Computed values

Al1 Cu5 Y6 (Cmmm) by r2SCAN -> permittivity at 633 nm (ε1) -1.7, permittivity at 633 nm (ε2) 10
Al1 Au8 Sc2 (Immm) by r2SCAN -> permittivity at 633 nm (ε1) -4.6, permittivity at 633 nm (ε2) 21
C3 Ga1 Ta4 (P63/mmc) by r2SCAN -> permittivity at 633 nm (ε1) 12, permittivity at 633 nm (ε2) 31
Al1 Ba1 Ge2 Zn1 (I-4m2) by r2SCAN -> permittivity at 633 nm (ε1) 9.5, permittivity at 633 nm (ε2) 11